First-principles data

| Compound | Functional | Remark | Energy change on dissociative chemisorption from the free gas [eV] |
|---|---|---|---|
| one O2 molecule on free-standing monolayer 1H-MoS2 with one Mo vacancy | r²SCAN+rVV10 | r2SCAN+rVV10 missed its lab check on the few such cases measured; one such state, which may not be the lowest | -1.37 |